DFT results

Within rev-vdW-DF2, the band of the Si-O stretch of O bonded to Hf and Si (mixed with the motion of the slab's own bonds; Hf-O stretch of O bonded to Hf and Si; one mode per cell) at the reacting site after the step O-H* + HfCl4 → O-HfCl3* + HCl on amorphous SiO$_{2}$ with 4.1 OH/nm² (cell covering 1.5 square nanometres) (remark: not checked against measurements; one small patch, and a learned potential made the glass; the product may have lower forms) is found to have an IR band intensity per simulation cell (electric field along the surface normal) of 280 km/mol.
The band of the rock of CH3 bonded to Si (the highest in wavenumber of 3 such; 3 modes per cell) at the reacting site after the step Si-H* + SiMe3(NMe2) → Si-SiMe3* + HNMe2 on H–Si(110) (one Si–H bond per surface Si) (cell covering 1.3 square nanometres) was studied in GGA-PBEsol (remark: not checked against measurements; the product may have lower forms; rough, from few k-points), where its infrared band strength per cell, summed over the two in-plane axes equals 190 km/mol.